Relaxed structures from a DFT study of these cases:
- the reaction Sn(CH3COO)* + F* + CH3COOH(g) → Sn(CH3COO)2* + HF(g) at a top Sn atom (originally bonded to 6 F) on SnF4(001)
- the reaction Sn(CH3COO)2* + 2 F* → Sn vacancy + SnF2(CH3COO)2(g) at a top Sn atom (originally bonded to 6 F) on SnF4(001)
- the reaction Sn* + 4 F* → Sn vacancy + SnF4(g) at a top Sn atom (originally bonded to 6 F) on SnF4(001)
- the reaction Sn* + 4 F* + 2 CH3COOH(g) → Sn vacancy + SnF2(CH3COO)2(g) + 2 HF(g) at a top Sn atom (originally bonded to 6 F) on SnF4(001)
- the etch reaction SnF4(s) + 2 CH3COOH(g) → SnF2(CH3COO)2(g) + 2 HF(g) of bulk SnF4 (I4/mmm)
- a top Sn atom (originally bonded to 6 F) carrying 1 CH3COO (the surface has 1 F fewer) on SnF4(001)
- a top Sn atom (originally bonded to 6 F) carrying 2 CH3COO (the surface has 2 F fewer) on SnF4(001)

They can include metastable forms and reference structures, such as a clean host or a free molecule. Learned potentials proposed many of the starting structures, and made any amorphous part.

A slab (4 C, 118 F, 6 H, 4 O and 30 Sn atoms), relaxed in r2SCAN+rVV10 with the first 40 atoms held:
162
Lattice="12.8433 0 0 0.0001 12.8432 0 0 0 30" pbc="T T F"
F 6.421 -0.001 6
F 2.568 1.284 6
F 11.558 2.568 6
F 7.705 3.852 6
F 3.853 5.136 6
F 0 6.421 6
F 8.99 7.705 6
F 5.137 8.99 6
F 1.284 10.274 6
F 10.274 11.558 6
Sn 6.421 -0.001 7.871
F 4.495 0.642 7.851
F 10.916 0.641 7.852
Sn 2.568 1.284 7.872
F 0.641 1.926 7.852
F 7.064 1.926 7.851
Sn 11.558 2.568 7.872
F 3.21 3.21 7.852
F 9.632 3.211 7.852
Sn 7.705 3.852 7.872
F 5.779 4.495 7.852
F 12.201 4.494 7.852
Sn 3.852 5.137 7.872
F 1.926 5.779 7.852
F 8.348 5.779 7.852
Sn -0.001 6.421 7.871
F 4.495 7.063 7.851
F 10.916 7.063 7.852
Sn 8.99 7.705 7.872
F 0.642 8.347 7.852
F 7.063 8.348 7.852
Sn 5.137 8.989 7.872
F 3.21 9.632 7.852
F 9.633 9.632 7.852
Sn 1.284 10.274 7.872
F 5.779 10.916 7.852
F 12.201 10.916 7.852
Sn 10.274 11.558 7.872
F 1.927 12.2 7.852
F 8.348 12.2 7.852
F 12.812 0.008 9.797
F 2.578 1.282 9.762
F 5.156 2.554 9.832
F 11.557 2.565 9.762
F 7.707 3.844 9.761
F 1.281 3.853 9.814
F 3.85 5.125 9.759
F 10.278 5.143 9.817
F 6.429 6.406 9.801
F 12.841 6.421 9.761
F 2.558 7.704 9.795
F 8.994 7.717 9.761
F 5.137 8.997 9.763
F 11.56 8.994 9.818
F 1.28 10.281 9.761
F 7.697 10.312 9.827
F 3.887 11.562 9.771
F 10.267 11.557 9.761
F 6.421 12.841 9.761
F 8.981 1.263 9.889
F 4.477 7.01 11.649
F 7.073 8.341 11.645
F 1.925 12.214 11.616
Sn 0 0.002 11.686
F 4.533 0.631 11.742
F 0.652 1.927 11.697
Sn 5.143 2.572 11.722
F 3.216 3.218 11.698
F 9.645 3.214 11.699
Sn 1.287 3.853 11.705
F 5.79 4.496 11.705
F 12.205 4.493 11.715
Sn 10.276 5.138 11.708
F 1.923 5.781 11.704
F 8.35 5.785 11.707
Sn 6.423 6.424 11.693
F 10.911 7.067 11.706
Sn 2.571 7.704 11.686
F 0.641 8.341 11.698
Sn 11.56 8.99 11.708
F 3.193 9.636 11.661
F 9.644 9.667 11.721
Sn 7.706 10.275 11.715
F 12.159 10.931 11.721
Sn 3.844 11.563 11.658
F 10.911 0.607 11.757
Sn 8.994 1.287 11.78
F 7.058 1.896 11.777
F 5.781 10.955 11.766
F 8.344 12.203 11.796
F 5.069 8.83 13.463
F 3.715 11.567 13.537
F 5.11 2.614 13.606
F 1.326 3.866 13.595
F 7.701 3.882 13.647
F 10.289 5.135 13.596
F 6.416 6.446 13.584
F 2.56 7.7 13.577
F 11.551 8.98 13.595
F 7.687 10.134 13.592
F 1.195 10.271 13.621
F 0.083 12.826 13.569
F 2.627 1.316 13.685
F 9.088 1.414 13.661
F 11.643 2.526 13.677
F 3.896 5.204 13.713
F 12.832 6.411 13.681
F 8.985 7.699 13.681
F 6.816 0.043 14.028
F 9.987 11.72 13.982
F 5.628 10.943 15.041
Sn 5.1 9.06 15.337
F 3.142 9.619 15.448
F 9.694 3.23 15.546
Sn 7.724 3.816 15.536
Sn 1.174 10.302 15.507
F 11.408 0.477 15.638
F 4.593 0.626 15.618
Sn 2.653 1.281 15.569
F 6.839 2.034 15.63
Sn 11.603 2.483 15.564
F 12.226 4.448 15.607
Sn 3.886 5.18 15.597
F 1.942 5.789 15.595
F 8.346 5.777 15.588
Sn 12.825 6.392 15.567
F 10.883 6.994 15.648
Sn 8.974 7.734 15.568
F 0.606 8.341 15.599
F 6.993 8.367 15.581
F 1.91 12.217 15.568
F 0.768 2.043 15.661
F 3.311 3.222 15.654
F 5.836 4.63 15.663
F 4.487 7.171 15.712
F 9.804 9.567 15.669
F 12.102 10.87 15.657
Sn 10.103 11.662 15.863
Sn 6.47 12.673 15.887
F 8.001 11.287 16.043
O 9.088 0.639 16.531
O 5.091 9.461 17.306
F 2.687 1.204 17.449
F 11.534 2.542 17.447
F 7.844 3.798 17.424
F 0.029 6.398 17.445
F 8.851 7.709 17.443
F 1.398 10.285 17.382
F 3.855 5.21 17.474
O 5.32 11.713 17.45
C 8.463 0.774 17.63
O 7.211 0.524 17.683
F 10.38 11.367 17.707
C 4.941 10.606 17.89
H 9.407 2.301 18.691
C 9.132 1.257 18.857
H 10.056 0.697 19
H 3.4 9.906 19.161
C 4.276 10.551 19.222
H 4.01 11.551 19.551
H 8.473 1.18 19.716
H 4.974 10.102 19.933

A slab (4 C, 118 F, 6 H, 4 O and 30 Sn atoms), relaxed in r2SCAN+rVV10 with the first 40 atoms held:
162
Lattice="12.8433 0 0 0.0001 12.8432 0 0 0 30" pbc="T T F"
F 6.421 -0.001 6
F 2.568 1.284 6
F 11.558 2.568 6
F 7.705 3.852 6
F 3.853 5.136 6
F 0 6.421 6
F 8.99 7.705 6
F 5.137 8.99 6
F 1.284 10.274 6
F 10.274 11.558 6
Sn 6.421 -0.001 7.871
F 4.495 0.642 7.851
F 10.916 0.641 7.852
Sn 2.568 1.284 7.872
F 0.641 1.926 7.852
F 7.064 1.926 7.851
Sn 11.558 2.568 7.872
F 3.21 3.21 7.852
F 9.632 3.211 7.852
Sn 7.705 3.852 7.872
F 5.779 4.495 7.852
F 12.201 4.494 7.852
Sn 3.852 5.137 7.872
F 1.926 5.779 7.852
F 8.348 5.779 7.852
Sn -0.001 6.421 7.871
F 4.495 7.063 7.851
F 10.916 7.063 7.852
Sn 8.99 7.705 7.872
F 0.642 8.347 7.852
F 7.063 8.348 7.852
Sn 5.137 8.989 7.872
F 3.21 9.632 7.852
F 9.633 9.632 7.852
Sn 1.284 10.274 7.872
F 5.779 10.916 7.852
F 12.201 10.916 7.852
Sn 10.274 11.558 7.872
F 1.927 12.2 7.852
F 8.348 12.2 7.852
F 8.969 1.284 9.721
F 6.423 0.004 9.76
F 2.578 1.281 9.761
F 5.151 2.558 9.822
F 11.554 2.567 9.761
F 1.287 3.852 9.819
F 7.704 3.851 9.762
F 3.857 5.137 9.762
F 10.283 5.155 9.785
F 0.003 6.425 9.761
F 6.409 6.433 9.814
F 2.578 7.703 9.809
F 8.984 7.707 9.761
F 5.134 8.991 9.762
F 11.545 9.006 9.823
F 1.287 10.265 9.762
F 10.264 11.561 9.761
F 0.04 12.82 9.807
F 7.694 10.276 9.873
F 3.862 11.559 9.872
F 10.932 0.621 11.597
Sn 9.008 1.284 11.605
F 9.621 3.226 11.642
F 0.641 1.924 11.703
F 7.072 1.899 11.73
Sn 5.147 2.568 11.711
F 3.209 3.182 11.691
Sn 1.291 3.847 11.71
F 5.793 4.497 11.702
F 12.206 4.491 11.692
Sn 10.28 5.142 11.674
F 1.938 5.772 11.71
F 8.348 5.783 11.697
Sn 6.423 6.429 11.703
F 4.49 7.069 11.75
F 10.909 7.072 11.694
Sn 2.56 7.707 11.698
F 0.631 8.345 11.691
F 7.048 8.36 11.731
Sn 11.552 8.993 11.714
F 3.23 9.622 11.732
F 9.629 9.639 11.746
F 12.179 10.921 11.732
F 1.925 12.198 11.734
F 8.32 12.217 11.715
Sn 0.006 12.841 11.699
F 4.527 0.633 11.762
Sn 7.703 10.283 11.766
F 5.79 10.962 11.786
Sn 3.853 11.559 11.764
F 9.169 1.279 13.466
F 5.134 2.56 13.596
F 1.291 3.846 13.598
F 10.28 5.157 13.559
F 6.436 6.46 13.588
F 2.507 7.706 13.583
F 11.554 8.975 13.605
F 3.812 11.566 13.65
F 12.793 12.839 13.588
F 2.519 1.287 13.711
F 11.585 2.574 13.683
F 7.64 3.833 13.711
F 3.884 4.981 13.66
F 12.821 6.382 13.684
F 8.99 7.682 13.745
F 1.283 10.254 13.663
F 7.701 10.266 13.652
F 5.15 9.146 13.808
F 10.09 11.553 13.819
F 6.538 0.07 14.291
F 4.344 7.033 15.321
F 8.224 1.784 15.539
Sn 3.902 5.079 15.547
Sn 1.209 10.248 15.548
F 12.144 10.926 15.532
F 10.816 0.65 15.624
Sn 2.564 1.242 15.6
Sn 11.513 2.567 15.568
F 9.791 3.634 15.592
Sn 7.681 3.774 15.599
F 1.964 5.759 15.578
Sn 0.021 6.371 15.57
F 10.905 6.969 15.648
Sn 8.976 7.648 15.63
F 0.565 8.33 15.586
F 1.903 12.15 15.62
F 4.43 0.567 15.714
F 0.592 1.857 15.661
F 3.184 3.183 15.67
F 12.365 4.415 15.666
F 5.931 4.901 15.671
F 8.324 5.726 15.725
F 7.056 8.347 15.651
Sn 5.075 8.872 15.675
F 3.109 9.503 15.717
F 9.636 9.584 15.725
Sn 10.186 11.55 15.701
F 5.985 2.521 16.018
Sn 6.653 0.605 16.11
F 8.268 12.08 16.144
O 5.517 10.779 16.304
F 3.9 5.133 17.427
F 0.051 6.415 17.448
F 1.173 10.269 17.433
C 5.204 11.355 17.396
F 2.488 1.206 17.489
F 11.394 2.518 17.454
F 8.973 7.656 17.51
F 5.065 8.285 17.482
O 7.905 3.645 17.595
F 10.477 11.531 17.56
O 5.792 12.451 17.664
O 7.498 1.433 17.939
H 3.821 9.912 18.212
C 7.916 2.559 18.296
H 3.342 11.631 18.262
C 4.172 10.923 18.365
H 4.566 11.047 19.373
H 9.598 2.772 19.514
C 8.515 2.708 19.652
H 8.187 3.641 20.104
H 8.276 1.851 20.273

A slab (4 C, 118 F, 6 H, 4 O and 30 Sn atoms), relaxed in r2SCAN+rVV10 with the first 40 atoms held:
162
Lattice="12.8433 0 0 0.0001 12.8432 0 0 0 30" pbc="T T F"
F 6.421 -0.001 6
F 2.568 1.284 6
F 11.558 2.568 6
F 7.705 3.852 6
F 3.853 5.136 6
F 0 6.421 6
F 8.99 7.705 6
F 5.137 8.99 6
F 1.284 10.274 6
F 10.274 11.558 6
Sn 6.421 -0.001 7.871
F 4.495 0.642 7.851
F 10.916 0.641 7.852
Sn 2.568 1.284 7.872
F 0.641 1.926 7.852
F 7.064 1.926 7.851
Sn 11.558 2.568 7.872
F 3.21 3.21 7.852
F 9.632 3.211 7.852
Sn 7.705 3.852 7.872
F 5.779 4.495 7.852
F 12.201 4.494 7.852
Sn 3.852 5.137 7.872
F 1.926 5.779 7.852
F 8.348 5.779 7.852
Sn -0.001 6.421 7.871
F 4.495 7.063 7.851
F 10.916 7.063 7.852
Sn 8.99 7.705 7.872
F 0.642 8.347 7.852
F 7.063 8.348 7.852
Sn 5.137 8.989 7.872
F 3.21 9.632 7.852
F 9.633 9.632 7.852
Sn 1.284 10.274 7.872
F 5.779 10.916 7.852
F 12.201 10.916 7.852
Sn 10.274 11.558 7.872
F 1.927 12.2 7.852
F 8.348 12.2 7.852
F 12.813 0.007 9.811
F 2.576 1.283 9.762
F 5.148 2.546 9.816
F 11.555 2.569 9.761
F 7.706 3.846 9.761
F 1.281 3.853 9.814
F 3.854 5.128 9.76
F 10.277 5.14 9.818
F -0.001 6.421 9.76
F 6.436 6.432 9.785
F 2.555 7.701 9.804
F 8.992 7.714 9.762
F 5.138 8.996 9.762
F 11.554 9 9.824
F 1.283 10.278 9.76
F 7.688 10.295 9.846
F 3.884 11.569 9.777
F 10.265 11.556 9.761
F 6.421 12.839 9.762
F 8.975 1.273 9.863
F 4.482 7.026 11.649
F 1.91 12.21 11.624
Sn 12.836 0.005 11.702
F 4.529 0.635 11.742
F 10.913 0.628 11.725
F 0.635 1.932 11.703
Sn 5.141 2.573 11.705
F 3.213 3.221 11.693
F 9.648 3.213 11.706
Sn 1.285 3.854 11.704
F 5.797 4.494 11.666
F 12.204 4.494 11.714
Sn 10.277 5.139 11.709
F 1.916 5.785 11.706
F 8.351 5.778 11.696
Sn 6.421 6.422 11.675
F 10.94 7.059 11.694
Sn 2.568 7.708 11.695
F 7.069 8.347 11.703
F 0.641 8.354 11.709
Sn 11.555 8.992 11.714
F 3.195 9.636 11.656
F 9.631 9.653 11.725
Sn 7.697 10.285 11.735
F 12.197 10.917 11.727
Sn 3.835 11.568 11.663
Sn 8.99 1.289 11.753
F 7.054 1.895 11.765
F 5.768 10.939 11.774
F 8.336 12.205 11.773
F 5.026 8.845 13.504
F 3.679 11.578 13.537
F 2.546 1.305 13.626
F 9.079 1.334 13.634
F 5.118 2.655 13.587
F 1.303 3.878 13.595
F 10.308 5.133 13.599
F 6.418 6.393 13.563
F 2.557 7.706 13.588
F 9.088 7.658 13.585
F 11.564 8.983 13.605
F 7.695 10.208 13.626
F 0.037 12.819 13.592
F 11.628 2.532 13.698
F 7.754 3.844 13.656
F 3.878 5.225 13.668
F 12.837 6.44 13.694
F 1.312 10.237 13.693
F 10.242 11.572 13.742
F 6.642 12.758 14.001
F 5.416 10.942 15.14
F 7.055 8.256 15.307
F 4.612 0.795 15.435
Sn 5.161 9 15.381
Sn 2.676 1.277 15.511
Sn 7.734 3.753 15.546
F 8.399 5.728 15.544
Sn 8.993 7.659 15.47
F 0.73 1.905 15.629
F 7.062 1.902 15.599
Sn 11.63 2.532 15.585
F 9.697 3.17 15.619
F 3.2 3.253 15.551
F 5.822 4.518 15.577
F 12.252 4.479 15.591
Sn 3.901 5.15 15.552
F 1.974 5.827 15.604
Sn 0.023 6.414 15.578
F 0.625 8.356 15.638
F 9.624 9.602 15.553
Sn 1.312 10.276 15.576
F 12.223 10.899 15.588
Sn 10.276 11.544 15.631
F 2.011 12.19 15.609
F 11.076 0.581 15.688
F 4.544 7.102 15.706
F 10.918 7.052 15.675
F 3.207 9.479 15.69
F 8.517 12.5 15.797
Sn 6.427 12.614 15.894
O 7.182 10.749 17.018
F 8.769 7.775 17.342
O 5.606 9.163 17.33
F 2.742 1.315 17.398
F 7.75 3.902 17.423
F 3.898 5.12 17.431
F 11.644 2.583 17.462
F 0.034 6.393 17.454
F 1.317 10.305 17.454
F 10.357 11.389 17.503
O 4.877 12.11 17.498
C 6.61 9.894 17.722
O 6.531 0.647 17.771
C 5.456 0.098 18.234
C 7.048 9.646 19.124
H 7.019 8.582 19.345
H 8.042 10.058 19.277
C 4.969 0.484 19.581
H 4.784 1.559 19.581
H 6.335 10.145 19.786
H 4.056 12.792 19.821
H 5.749 0.29 20.319

A slab (4 C, 118 F, 6 H, 4 O and 30 Sn atoms), relaxed in r2SCAN+rVV10 with the first 40 atoms held:
162
Lattice="12.8433 0 0 0.0001 12.8432 0 0 0 30" pbc="T T F"
F 6.421 -0.001 6
F 2.568 1.284 6
F 11.558 2.568 6
F 7.705 3.852 6
F 3.853 5.136 6
F 0 6.421 6
F 8.99 7.705 6
F 5.137 8.99 6
F 1.284 10.274 6
F 10.274 11.558 6
Sn 6.421 -0.001 7.871
F 4.495 0.642 7.851
F 10.916 0.641 7.852
Sn 2.568 1.284 7.872
F 0.641 1.926 7.852
F 7.064 1.926 7.851
Sn 11.558 2.568 7.872
F 3.21 3.21 7.852
F 9.632 3.211 7.852
Sn 7.705 3.852 7.872
F 5.779 4.495 7.852
F 12.201 4.494 7.852
Sn 3.852 5.137 7.872
F 1.926 5.779 7.852
F 8.348 5.779 7.852
Sn -0.001 6.421 7.871
F 4.495 7.063 7.851
F 10.916 7.063 7.852
Sn 8.99 7.705 7.872
F 0.642 8.347 7.852
F 7.063 8.348 7.852
Sn 5.137 8.989 7.872
F 3.21 9.632 7.852
F 9.633 9.632 7.852
Sn 1.284 10.274 7.872
F 5.779 10.916 7.852
F 12.201 10.916 7.852
Sn 10.274 11.558 7.872
F 1.927 12.2 7.852
F 8.348 12.2 7.852
F 12.838 0.008 9.802
F 2.576 1.283 9.762
F 11.549 2.569 9.762
F 7.707 3.847 9.761
F 1.276 3.855 9.813
F 3.856 5.129 9.76
F 10.264 5.124 9.808
F 6.426 6.398 9.811
F 12.84 6.417 9.761
F 2.562 7.699 9.797
F 8.99 7.703 9.761
F 5.14 8.997 9.762
F 11.574 8.994 9.798
F 1.29 10.281 9.761
F 7.697 10.306 9.794
F 3.877 11.572 9.787
F 10.265 11.561 9.761
F 6.419 12.842 9.761
F 8.966 1.286 9.89
F 5.162 2.557 9.86
F 7.079 8.34 11.641
Sn 12.839 0.003 11.692
F 10.915 0.635 11.703
F 0.629 1.932 11.708
F 3.209 3.229 11.681
Sn 1.285 3.854 11.704
F 12.202 4.49 11.701
Sn 10.277 5.141 11.697
F 8.337 5.745 11.733
F 1.927 5.783 11.711
Sn 6.422 6.422 11.702
F 4.484 7.028 11.662
F 10.916 7.07 11.673
Sn 2.572 7.705 11.687
F 0.644 8.339 11.695
Sn 11.564 8.99 11.689
F 3.203 9.636 11.656
F 9.641 9.631 11.664
Sn 7.713 10.27 11.681
F 12.195 10.919 11.686
Sn 3.849 11.562 11.674
F 1.928 12.221 11.67
F 4.523 0.631 11.757
Sn 8.988 1.287 11.782
F 7.059 1.916 11.797
Sn 5.136 2.572 11.75
F 9.604 3.223 11.761
F 5.819 4.486 11.752
F 5.793 10.955 11.751
F 8.312 12.208 11.776
F 5.122 8.895 13.486
F 5.008 2.637 13.626
F 1.31 3.867 13.593
F 10.313 5.197 13.578
F 6.426 6.464 13.59
F 2.575 7.744 13.578
F 11.556 8.974 13.58
F 7.75 10.166 13.562
F 1.225 10.288 13.608
F 3.778 11.53 13.559
F 12.839 12.825 13.581
F 9.117 1.246 13.667
F 2.527 1.327 13.659
F 11.543 2.584 13.677
F 3.903 5.248 13.719
F 0.02 6.414 13.678
F 8.982 7.666 13.677
F 10.26 11.495 13.655
F 7.676 3.526 13.943
F 6.57 0.353 14.04
F 5.847 10.974 15.106
Sn 5.178 9.109 15.359
F 10.952 0.577 15.548
Sn 2.528 1.343 15.546
F 3.22 9.682 15.457
Sn 1.258 10.297 15.493
Sn 10.2 11.498 15.54
F 4.351 0.468 15.588
F 0.589 1.936 15.6
Sn 11.474 2.57 15.565
F 3.223 3.269 15.629
F 9.804 3.692 15.605
F 12.363 4.435 15.649
Sn 3.941 5.202 15.604
F 8.246 5.7 15.602
F 1.997 5.856 15.6
Sn 0.03 6.396 15.565
F 10.912 6.97 15.623
Sn 8.959 7.571 15.561
F 0.632 8.364 15.572
F 7.04 8.372 15.614
F 9.679 9.523 15.629
F 12.16 10.874 15.645
F 8.228 11.902 15.639
F 1.827 12.244 15.569
F 5.863 4.667 15.673
F 4.523 7.226 15.72
Sn 7.703 3.608 15.83
Sn 6.337 0.026 15.9
F 6.21 2.147 16
O 8.635 1.737 16.545
O 5.146 9.533 17.324
F 2.542 1.316 17.428
F 11.495 2.483 17.447
F 0.045 6.46 17.441
F 8.926 7.648 17.439
F 1.426 10.268 17.373
F 10.213 11.615 17.427
F 3.866 5.228 17.48
O 5.279 11.797 17.454
C 8.293 1.198 17.64
O 7.287 0.409 17.693
F 7.653 4.024 17.672
C 4.97 10.675 17.908
H 10.02 0.911 18.773
C 9.059 1.417 18.888
H 9.264 2.481 18.995
H 3.244 10.461 19.059
C 4.314 10.598 19.243
H 8.529 1.017 19.746
H 4.67 9.724 19.784
H 4.47 11.516 19.8

A molecule (4 C, 2 F, 6 H, 4 O and 1 Sn atoms), relaxed in r2SCAN+rVV10:
17
pbc="F F F"
Sn 0.903 0.192 -1.129
F 0.677 1.23 -2.71
F 2.638 -0.524 -1.449
O -1.253 0.209 -0.745
C -1.323 -0.974 -1.19
C -2.605 -1.722 -1.245
O -0.24 -1.53 -1.591
H -2.538 -2.575 -0.569
H -3.436 -1.086 -0.962
H -2.745 -2.119 -2.25
O 1.054 -0.254 1.009
C 1.301 0.968 1.227
C 1.527 1.494 2.598
O 1.337 1.763 0.222
H 1.663 0.682 3.305
H 0.655 2.086 2.884
H 2.386 2.162 2.596
